First-principles data

compound & space group & system & method & remark & result \\
\hline
rock salt scandium monoselenide & #225 & Na incorporated on the Sc sublattice, 1 out of 16 & HSE06 hybrid DFT & - & ΔE$_{sub}$ -0.25 eV \\
monoclinic Cd$_2$CuGaS$_2$Te$_2$ & #5 & - & PBEsol+D3 & - & hole effective mass (harmonic mean over directions) 0.251 m₀ \\
In5AsSb4 & Cm & (010) surface, 6.8 Å film & r2SCAN meta-GGA & - & electron affinity (EA) 4.36 eV \\
orthorhombic HfMoN$_2$ (0 1 0) surface & #62 & 7.5 Å thick & optPBE-vdW & - & calculated VBM–CBM gap 0.00 eV \\
Ti3ZnN & Cmcm & - & r2SCAN meta-GGA & - & lattice parameter a 3.063 angstrom; lattice constant b 10.63 angstrom; cell length c 8.292 angstrom \\
cubic AlCuGe (1 1 0) surface & #216 & 10.1 Å thick & r2SCAN meta-GGA & - & nearest-neighbor distance averaged over all atoms 2.464 angstrom; extent of the slab's atomic coordinates along the surface normal 8.343 angstrom; minimum nearest-neighbour distance 2.409 angstrom \\
monoclinic Al$_2$Na$_2$SSe$_3$ & #5 & Sn incorporated on the Al sublattice, 1 out of 8 & r²SCAN+D3(BJ) & doubtful: it includes the strain energy of another functional's geometry & ΔE$_{sub}$ 2.52 eV \\
monoclinic Ag$_2$S$_5$Sr$_2$Zr (0 1 0) surface & #12 & 5.8 Å thick & DFT-LDA & doubtful: it includes the strain energy of another functional's geometry & specific surface energy 0.94 J/m² \\